{"compound": "Mg₃SSe₂", "space_group": "Immm", "method": "PBEsol", "mean atomic volume [Å³/atom]": 19.3}
{"compound": "Zr₂RuPt₃Si₄", "space_group": "P-4m2", "system": "under 5 GPa pressure", "method": "MS-PBEl", "mean atomic volume [Å³/atom]": 15.5}